Calculated properties

Formula & Symmetry & System & Method & Remark & Result \\
\hline
RaAuSeF & P4/nmm & on the lattice of RaAuSF & hybrid DFT (HSE06) & - & calculated band gap E$_{g}$ 1.19 eV \\
α-tin monoselenide & Pnma & - & rVV10 & - & softest optical mode frequency at q = 0 (negative if unstable) 23.89 cm^-1 \\
rhombohedral Al$_{2}$GaB$_{2}$As$_{5}$ & R3m & - & CAM-B3LYP & - & calculated min. direct gap 3.645 eV \\
tetragonal WZn$_{2}$MgN$_{4}$ & I$\bar{4}$2m & - & SOGGA11 & doubtful & directionally averaged hole effective mass (harmonic mean) 0.929 mₑ \\
TaNbW3 & I4mm & - & SevenNet-l3i5 (machine-learned potential) & without LO-TO splitting & highest-frequency Γ mode without LO–TO splitting 189 cm^-1 \\
tetragonal Zn$_{2}$NiCo & P4/mmm & - & DFT (r2SCAN) & - & volume 11.9 Å3/atom \\
tetragonal Al$_{2}$ZnCu$_{4}$Sc & P4/mmm & lattice parameters set to TiCu$_{4}$ZnAl$_{2}$ values & r2SCAN+SOC & - & electronic density of states near the Fermi level (within about 0.2 eV) 0.342 states/eV per atom \\
monoclinic Ag$_{2}$Au$_{3}$Cd$_{3}$ & C2/m & - & MS-PBEl & doubtful: it includes the strain energy of another functional's geometry & formation energy -0.14 eV atom⁻¹ \\
trigonal ZrSc$_{2}$Ba$_{3}$O$_{9}$ & P$\bar{3}$m1 & (11$\bar{2}$0) biaxial strain, ε = +1.5% & DFT (r2SCAN) & - & softest optical mode frequency at q = 0 (negative if unstable) 79.46 cm^-1 \\
cubic GaAuYMg & F$\bar{4}$3m & under uniaxial strain of -1% in the [110] direction & DFT (r2SCAN) & - & calculated density 7.781 g cm⁻³; average nearest-neighbour interatomic distance 2.960 angstrom; min. Y–1NN distance 2.969 angstrom; longest Y bond length in the first coordination shell 2.981 angstrom; average transverse strain 0.319 % \\
rhombohedral TlNaI$_{2}$ & R3m & - & HSE06+BSE & - & refractive index n at 589 nm with electron-hole interaction 2.451 \\
ZnHfN2 & I41/amd & - & DD-RSH-CAM & - & calculated band gap E$_{g}$ 2.16 eV \\
delafossite silver aluminate & R$\bar{3}$m & (10$\bar{1}$0) biaxial strain, ε = +1.6% & DFT (r2SCAN) & - & E(ε) − E(0) 7.359 meV per atom; average in-plane stress (σ$_{xx}$ + σ$_{yy}$)/2 (tensile > 0) 6.467 GPa \\
CaCdYZn & P4mm & - & PET-OMat-S (machine-learned potential) & - & elastic stiffness constant C$_{44}$ 31.27 GPa; Poisson's ratio from the Hill-averaged bulk and shear moduli 0.246; polycrystalline longitudinal sound velocity 3.896 km s⁻¹; speed of sound (shear waves, polycrystal) 2.263 km s⁻¹; Debye temperature from elastic constants 253.7 K \\
tetragonal YMg$_{2}$Si$_{2}$ & P4/mmm & - & hybrid DFT (HSE06) & - & volume 20.1 Å3/atom \\
orthorhombic AlGaInSc & Pmmm & - & TM & - & volume 18.4 Å3/atom \\